Crystal, System, Theory, d_NN(Br–Pb) at q = +1 [Å], Displacement of Br from the lattice site in charge state +1 [Å]
galena (PbS), point defect Br_S, HSE06 hybrid DFT, 3.16, 0.01